With r2SCAN+rVV10 on rescaled rev-vdW-DF2 geometries, we obtain for H at one N site 0.8 Å deep in the N-terminated ε-TaN(101̄1) slab (H off-centre in the vacancy, vacancy formation energy included) (remark: the same calculation in rev-vdW-DF2 missed its lab check on pure metals) a substitution energy (H taken from gaseous ½ H2, N returned to gaseous NH3 minus 3/2 H2) of 1.27 eV and a segregation energy (from the like site 4.8 Å deep, negative if this site is favored) of -1.84 eV.
Calculations on the band of the Si-H stretch of SiH bonded to Ge and two Si (one mode per cell) at the reacting site after the step PH3(g) → PH2* + H* (at two bonded surface atoms (bare Ge and bare Ge)) on otherwise H-covered Si(110) (1.3 nm² cell) with rev-vdW-DF2 (remark: the product may have lower forms) yield a harmonic wavenumber of 2071 cm-1.
Calculations on Hf on Si's site next to a vacancy of N in beta-Si3N4 (P63/m) (on the N site with 3 Si neighbours at a mean 1.73 Å, net spin 0 μB at charge -1 and 1 μB at charge -2, in a metastable form at charge -2) with r²SCAN (remark: such values missed their lab check) yield a relaxation energy (charge -1, from the geometry of charge -2) of 0.66 eV, a Huang Rhys factor (charge -1, from the geometry of charge -2) of 11, an effective phonon energy (charge -1, along the -1/-2 configuration coordinate) of 46 meV, a relaxation energy (charge -2, from the geometry of charge -1) of 0.63 eV, a Huang Rhys factor (charge -2, from the geometry of charge -1) of 11 and an effective phonon energy (charge -2, along the -1/-2 configuration coordinate) of 46 meV.
Calculations on wurtzite-structure AlN containing 12.5 at.% calcium and 12.5 at.% tin relative to total cations (cell relaxed to zero stress, single Al₃₆Ca₆Sn₆N₄₈ SQS, lowest-energy polarization inversion path found with no imposed uniformity, 48 f.u.) with GGA-PBEsol (remark: not checked against measurements) yield a switching barrier of 67.6 meV per formula unit.
With r²SCAN, we obtain for AlAs (F-43m) (in biaxial tension in (111), equal strains in the plane, free along its normal) a distance between the Al-As neighbours that the load stretches most (at 22% biaxial strain) of 2.891 Å, a distance between the Al-As neighbours that the load stretches most (at 24% biaxial strain) of 2.935 Å and a distance between the Al-As neighbours that the load stretches most (at 26% biaxial strain) of 2.978 Å.
With r²SCAN, we obtain for Ni at the Σ5 (001) twist grain boundary in fcc Cu (most stable site, one solute atom per 0.64 nm²) a shortest Ni-Cu distance from the solute of 2.46 Å, a Bader charge of the Ni solute of -0.08 e and a Voronoi volume of the Ni solute of 11.3 Å³.
Calculations on a threefold-coordinated Si atom with one dangling bond and three Si neighbours, near the interface between SiO₂ and Si(001) (0.7 Å into the Si from interface 2, total charge 0, reaction: Si-H + H2O → Si-OH + H2) with HSE06 (remark: one path at one site in one model; not checked against measurements) yield an energy of the initial state relative to the neutral passivated site alone and H2O in the gas of -0.03 eV, an energy of the transition state relative to the neutral passivated site alone and H2O in the gas of 1.66 eV and an energy of the final state relative to the neutral passivated site alone and H2O in the gas of -0.17 eV.
Calculations on Ti on Zr's site next to interstitial F in monoclinic ZrO2 (P21/c) (charge -2, spin 1/2, about C1 symmetry) with PBEsol on HSE06 geometries yield a net spin on all the F atoms of 0.01 electrons, a net spin on all the O atoms of 0.11 electrons, a net spin on all the Ti atoms of 0.78 electrons and a net spin on all the Zr atoms of 0.10 electrons.
With DD-PBE0 on HSE06 geometries, we obtain for the (Ta_{Hf} + Zr_{Hf}) complex in m-hafnium dioxide (q = 0, S = 1/2, approximately C1 symmetry) a net spin on all the Hf atoms of 0.06 electrons, a net spin on all the O atoms of 0.25 electrons, a net spin on all the Ta atoms of 0.67 electrons and a net spin on all the Zr atoms of 0.02 electrons.
With LAK on r2SCAN geometries, we obtain for a Ga atom (bonded to 4 O; 3.45 Å from the defect) at an O vacancy (charge 0; the missing O was bonded to 1 In and 2 Zn; nearest metals Zn at 1.7 Å, Zn at 1.8 Å, In at 1.8 Å, In at 3.2 Å and Ga at 3.5 Å) in a-In–Ga–Zn–O with cation ratio In:Ga:Zn = 3:1:2 (remark: such values missed their lab check; a learned potential made the glass) a quadrupole coupling C_Q of ⁷¹Ga of 19.3 MHz.
Calculations on InGaZnO₄ (space group R3m) with 6.25% Sr substitution on the Zn sublattice (7.7×10²⁰ cm⁻³) (Ga/Zn layer-ordered crystal, periodic neutral dopants on C_s sites, pristine r2SCAN cell, no SOC) with TASK on r2SCAN geometries (remark: not checked against measurements) yield a number of free carriers per dopant in the host's bands of 0.00.
Calculations on Si on C's site near the interface of nitrided SiO2 on the polar faces of 4H-SiC (6.4 Å into the 4H-SiC from interface 1, the Si face, (0001), of 4H-SiC against nitrided SiO2, at a site bonded to 4 Si) with r²SCAN (remark: one site in one model; one charge is only metastable; the same calculation in HSE06 missed its lab check) yield a transition level above valence band of 4H-SiC (+2/+1) of -0.27 eV.